First-principles data

compound	space group	case	theory	remark	top zone-centre optical mode [cm⁻¹]
Cs1 H4 N2 Rb1	No. 6	(001)-plane biaxial strain: -3%	r2SCAN meta-GGA	without LO-TO splitting	3440
Zr2O	P-3m1	-	HISS	without LO-TO splitting	431
Mg1 Mo1 O4	No. 14	-	HSE06 hybrid DFT	without LO-TO splitting	1041
Mg2CaBN3	P63/mmc	-	HSE12	without LO-TO splitting	1847
CaCu4In	F-43m	-	PET-OMat-S (machine-learned potential)	without LO-TO splitting	243
Cu3Au-type VIr₃	-	under uniaxial strain of -1.5% in the [001] direction	HSE06 hybrid DFT	without LO-TO splitting	203
As2 Ba1 Cu4	No. 65	(100)-plane biaxial strain: +1.2%	DFT (PBEsol)	without LO-TO splitting	260
W2GaC	R3m	-	HSE06 hybrid DFT	without LO-TO splitting	693